DFT results

the barium bismuth tin sulfide BaBi2SnS6 (R3) was studied in r²SCAN and r²SCAN+rVV10 (remark: signs depend on the cell's orientation), where its electrons' part of the Pockels coefficient (r33) equals 2.03 pm/V, its electrons' part of the Pockels coefficient (r41) equals 0.00 pm/V, its electrons' part of the Pockels coefficient (r11) equals -0.15 pm/V, its electrons' part of the Pockels coefficient (r51) equals 2.30 pm/V, its electrons' part of the Pockels coefficient (r13) equals 2.28 pm/V and its electrons' part of the Pockels coefficient (r22) equals 1.13 pm/V.
P-type carriers in Cd4Te2SeS (I-42m) was studied in HSE06 + spin-orbit coupling, where its highest power factor over relaxation time (with a coefficient of at least 100 microvolt per K, 300 K) equals 4.8 ×10¹⁰ W/(m K² s) and its highest power factor over relaxation time (with a coefficient of at least 100 microvolt per K, 600 K) equals 21 ×10¹⁰ W/(m K² s).
Electrons in CaZn2F6 (P-31m) was studied in r²SCAN + spin-orbit coupling, where its Seebeck coefficient at 900 K (doping 1e+18 per cm³) equals -559 μV/K, its Seebeck coefficient at 900 K (doping 1e+19 per cm³) equals -362 μV/K and its Seebeck coefficient at 900 K (doping 1e+20 per cm³) equals -176 μV/K.
Within r²SCAN+rVV10 and HSE06, the rubidium manganese telluride Rb2MnTe2 (Ibam) is found to have a strongest infrared line of 175 cm-1, a strongest infrared line's intensity of 159 km/mol, a total infrared intensity of 396 km/mol and a highest polar longitudinal frequency of 201 cm-1.
P-type carriers in gold(I) sulfide (Pn-3m) was studied in HSE06 + spin-orbit coupling, where its highest power factor over relaxation time (300 K) equals 2.5 ×10¹⁰ W/(m K² s), its highest power factor over relaxation time (600 K) equals 11 ×10¹⁰ W/(m K² s) and its highest power factor over relaxation time (900 K) equals 23 ×10¹⁰ W/(m K² s).
the cobalt manganese oxide CoMn3O8 (R-3m) (at a temperature of 600 K) was studied in r²SCAN+U+rVV10, where its median free path (heat carriers) equals 36 nm, its median speed (heat carriers) equals 5.1 km/s and its median lifetime (heat carriers) equals 6.5 ps.
Ga2Ba4Te2S5 (P4/mbm) (at a temperature of 600 K) was studied in r²SCAN+rVV10, where its lattice thermal conductivity (a) equals 0.93 W/(m K), its lattice thermal conductivity (b) equals 0.93 W/(m K) and its lattice thermal conductivity (c) equals 1.1 W/(m K).
The aluminum 2p core state in triclinic Al11Mn4 (reference: aluminium, in space group 225) was studied in r²SCAN, where its binding energy from the Fermi level equals 72.33 eV, its binding energy shift equals -0.37 eV, its initial state part of the shift equals -0.61 eV and its screening part of the shift equals 0.24 eV.